First-principles data

With DFT-r2SCAN, we obtain for Co$_2$Si$_3$ (P$\bar{4}$c2, #116) a magnetic moment of 0.2 Bohr magnetons per atom.

Calculations on cesium strontium chloride (CsSrCl$_3$) (R$\bar{3}$c, #167) with DFT-HSE06 yield a theoretical VBM–CBM gap of 6.6 eV.

With DFT-r2SCAN, we obtain for Ba2InGaO5 (Imma) a B$_0$ of 111 GPa.

With r2SCAN+U, we obtain for Li2CrCl3F (C2/m) (remark: the magnetic order is undecided) a maximum on-site magnetic moment of 3.16 Bohr magnetons, a J$_s$ of 0.37 T and a min(E$_{non}$-FM) − E$_{FM}$ of 0.5 meV per magnetic atom.